Simulation summary

CdZn4S5 in I-4m2, +1% biaxial strain in the (110) plane by PET-MAD-S 1.6 (machine-learned potential) => total energy per atom referenced to zero strain 1.208 meV/atom, mean in-plane stress σ_∥ (positive = tensile) 0.849 GPa